DFT results

Within r2SCAN, Sr2TlSi2 (space group No. 65) is found to have an interband ε2 (3 eV) of 9.4 and an interband ε2 (5 eV) of 5.0.